Calculated properties

rhombohedral BiPt2P7F24 (R3m), (11-23) face by r²SCAN+rVV10 -> surface energy 0.14 J/m2